DFT results

At the r2SCAN+rVV10 level, the etch step (*Ge)SiH2(OH) → *GeH + SiH(OH)(g) (SiH(OH) leaving) on Ge(111), with one H on each top Ge atom (1.25 nm² cell) shows a length of the new Ge-H bond in the product of 1.54 Å.